DFT results

hybrid DFT (HSE06) run on cristobalite-like GeSe2 (I-42d, no. 122), Hf incorporated on the Ge sublattice (remark: spin-orbit coupling matters here, and is left out; less sure for a partly filled d or f shell; the host's gap may be too narrow) finished: transition level (2-/0) above Ev = 1.83 eV, transition level (2-/0) below Ec = 0.65 eV
B2GP-PLYP-D3(BJ)//ωB97X-D3(BJ) run on the gas-phase dissociative electron attachment e⁻ + SiH2(SH) → SiH2 + SH⁻ (remark: not checked against measurements) finished: thermodynamic threshold (T = 0 K) = 0.70 eV